Calculated properties

Formula; Symmetry; System; Functional; Result
O2Ru; P42/mnm; (001) in-plane biaxial strain of -2.25%; r²SCAN; "near-Fermi-level density of states (DOS, window half-width ≈ 0.2 eV) 0.473 states/eV per atom; strain-induced change in total energy 15.45 meV/atom; average of the two in-plane principal stresses (tension taken as positive) -11.02 GPa"
C2GeSi7; Imm2; -; GGA-PBEsol; "near-Fermi-level density of states (DOS, window half-width ≈ 0.2 eV) 0.083 states/eV per atom; G_VRH 70.86 GPa; VRH-averaged elastic modulus E 176.9 GPa; isotropic Poisson ratio (VRH) 0.248; estimated Vickers hardness (empirical correlation) 10.70 GPa; speed of sound (longitudinal, polycrystalline) 8.324 km/s"
Cu3PTe4; P-43m; -; HSE; near-Fermi-level density of states (DOS, window half-width ≈ 0.2 eV) 0.198 states/eV per atom
PdPtSi2; Pmn21; same cell size and shape as CoPtSi2; r²SCAN; near-Fermi-level density of states (DOS, window half-width ≈ 0.2 eV) 0.238 states/eV per atom
Co2Ga3Mn; P4/mmm; (110) in-plane biaxial strain of -2.4%; LDA; "near-Fermi-level density of states (DOS, window half-width ≈ 0.2 eV) 0.466 states/eV per atom; spin polarization near the Fermi level -9.55 %; largest atomic spin magnetic moment 2.260 μ_B"
TiHfZn4; F-43m; on the lattice of TiNbZn4; HSE; "near-Fermi-level density of states (DOS, window half-width ≈ 0.2 eV) 0.266 states/eV per atom; spin polarization near the Fermi level 0.00 %; largest atomic spin magnetic moment 1.591 μ_B"
CuGa5Zr; P4/mmm; -; mBEEF; near-Fermi-level density of states (DOS, window half-width ≈ 0.2 eV) 0.357 states/eV per atom
ordered Hf0.5Ti0.5Au; P4mm; -2.25% biaxial strain in (001), no Poisson relaxation; r²SCAN; "near-Fermi-level density of states (DOS, window half-width ≈ 0.2 eV) 0.467 states/eV per atom; average Fermi velocity 4.753 10⁵ m/s; strain-induced change in total energy 20.16 meV/atom; average of the two in-plane principal stresses (tension taken as positive) -8.444 GPa"
IrSrZn; Imma; -; MS-B86bl; near-Fermi-level density of states (DOS, window half-width ≈ 0.2 eV) 0.686 states/eV per atom
BaPdZn2; R-3m; same cell size and shape as BaCuZn2; LDA; "near-Fermi-level density of states (DOS, window half-width ≈ 0.2 eV) 0.615 states/eV per atom; average Fermi velocity 4.934 10⁵ m/s"
C2Mo2Zr; Immm; -; r2SCAN+D3(BJ); near-Fermi-level density of states (DOS, window half-width ≈ 0.2 eV) 0.586 states/eV per atom
AlCaLi2S4; I-42m; -; GGA-PBEsol; near-Fermi-level density of states (DOS, window half-width ≈ 0.2 eV) 0.770 states/eV per atom